Computed values

r2SCAN+rVV10 run on CsDyS2(10-14) surface (R-3m) finished: surface energy σ = 0.48 J/m^2
r2SCAN run on P2O5 (P4122), (111) surface (remark: may be polar) finished: surface energy σ = 0.26 J/m^2
r2SCAN run on ScRh2In(10-13) surface (P6_3/mmc) finished: surface energy σ = 1.31 J/m^2
r2SCAN run on LiGe(0 0 1) surface (I4_1/amd) finished: surface energy σ = 0.16 J/m^2
r2SCAN run on PtBe2Al(1 0 0) surface (Fm-3m), another cut of the same face finished: surface energy σ = 1.57 J/m^2
r2SCAN+rVV10 run on ZnAs(1 0 0) surface (Pbca) finished: surface energy σ = 0.74 J/m^2
r2SCAN run on Sc2SiBSe (P63/mmc), (11-23) surface finished: surface energy σ = 1.34 J/m^2
r2SCAN+rVV10 run on ScTa2S6 (P-31m), (0001) surface finished: surface energy σ = 0.18 J/m^2
r2SCAN run on AgZn2AlSe4(1 1 0) surface (I-42m) finished: surface energy σ = 0.42 J/m^2
r2SCAN run on Sc3HfTc2Al2(1 1 0) surface (Pn-3m) finished: surface energy σ = 1.85 J/m^2
r2SCAN run on Sr6CaBi2F10(3 1 1) surface (Cmmm) finished: surface energy σ = 0.58 J/m^2
r2SCAN run on TiNb2Cu(0 0 1) surface (P4/nmm) finished: surface energy σ = 2.02 J/m^2
r2SCAN run on Fe3Co2Ir3 (P4mm), (103) surface finished: surface energy σ = 2.50 J/m^2
r2SCAN run on V4NiB4(1 2 1) surface (Immm) finished: surface energy σ = 3.15 J/m^2
r2SCAN run on KF(10-11) surface (P6_3/mmc) finished: surface energy σ = 0.39 J/m^2
r2SCAN+rVV10 run on SOF2(2 1 0) surface (Pca2_1) finished: surface energy σ = 0.11 J/m^2
r2SCAN run on Ge17Se3 (Pmma), (001) surface finished: surface energy σ = 0.27 J/m^2
r2SCAN run on Mo3C2(11-20) surface (R-3c) finished: surface energy σ = 2.86 J/m^2
r2SCAN run on KZn2Sb2(1 0 5) surface (I4/mmm) finished: surface energy σ = 0.35 J/m^2
r2SCAN run on Th3P4-type Ti3N4 (I-43d), (332) surface (remark: may be polar) finished: surface energy σ = 1.74 J/m^2
r2SCAN run on Cu4In2Sn (Cmcm), (010) surface finished: surface energy σ = 0.89 J/m^2
r2SCAN+rVV10 run on In3AsTe3(0 1 0) surface (Cm) finished: surface energy σ = 0.49 J/m^2
r2SCAN run on Li8Sb (P-3m1), (10-12) surface finished: surface energy σ = 0.53 J/m^2
r2SCAN+rVV10 run on PoTe (P2), (201) surface finished: surface energy σ = 0.34 J/m^2